HSE06 on r²SCAN geometries run on a-In-Zn-O (cation ratio In:Zn = 5:1), In atom (with a share of the trapped electrons; neighbours O at 2.14, 2.25, 2.26 and 2.27 Å; nearest metal In at 3.03 Å; 3.35 Å from the defect) at interstitial H (charge -1; as a hydroxyl; nearest metals Zn at 2.5 Å, In at 2.6 Å, In at 2.6 Å, In at 2.7 Å and In at 3.1 Å) (remark: such values missed their lab check, which had only other elements; a learned potential made the glass; it may ionize in a larger cell; metals trap two of the electrons, and in HSE06 such forms are almost never as stable as charge +1; includes a lasting rearrangement of the glass) finished: ¹¹⁵In quadrupole coupling C_Q (eQV_zz/h) = -169 MHz, EFG asymmetry parameter η = 0.39